First-principles data

| compound | space group | functional | remark | magnetization M [μB/atom] |
|---|---|---|---|---|
| FeCo2 | No. 187 | PBEsol | doubtful: the run may have ended in a false, metastable or unconverged electronic or spin state | 1.46 |